Computed values

Within r²SCAN, tetragonal Mn$_{8}$Ge (space group I4/mmm, no. 139) ((001) biaxial strain, ε$_{∥}$ = +1.6%, ε$_{⊥}$ = 0) is found to have a density of states within about 0.2 eV of the Fermi energy of 1.075 states/eV per atom, a strain energy of 9.291 meV atom⁻¹ and an average in-plane normal stress (+ tensile, − compressive) of 8.355 GPa.

trigonal YHBrI (space group P$\bar{3}$m1, no. 164) was studied in optB88-vdW (remark: without LO-TO splitting), where its highest phonon wavenumber at q = 0 (without LO–TO splitting) equals 1021 cm-1.

zincblende SiGe (space group F$\bar{4}$3m, no. 216) was studied in r²SCAN, where its calculated minimum direct band gap equals 2.138 eV.

Within DFT-LDA, triclinic Sc$_{4}$CSeS$_{2}$ (space group P$\bar{1}$, no. 2) (+2.4% biaxial strain parallel to (001)) is found to have a calculated band gap of 0.0 eV.